HSE06@PBE run on MoSeTe (space group P63mc), sheet, 1 layer (remark: doubtful) finished: electron affinity (EA) = 3.83 eV
PBE+D3 run on Ga3Al2P5(11-20) surface (space group #160), film thickness 7.7 Å finished: electron affinity (EA) = 4.38 eV
HSE06 run on WMo2S6 (space group #8), free-standing 2D crystal, 2 ML (remark: doubtful) finished: electron affinity (EA) = 4.11 eV
HSE06@PBE run on BaSrF2I2(0 1 0) surface (space group #11), film thickness 6.8 Å finished: electron affinity (EA) = 1.32 eV
r²SCAN run on InCu3O2(0001) surface (space group #166), film thickness 9.7 Å finished: electron affinity (EA) = 4.41 eV
HSE06@PBE run on InAl2PAs2(1 0 0) surface (space group #119), film thickness 4.1 Å finished: electron affinity (EA) = 3.45 eV
PBE+D3(BJ) run on Cd2AsCl (space group P3m1), (11-20) surface, 9.0 Å film finished: electron affinity (EA) = 4.33 eV
PBE run on alpha-quartz germanium(IV) oxide(0001) surface (space group #152), film thickness 9.6 Å finished: electron affinity (EA) = 4.78 eV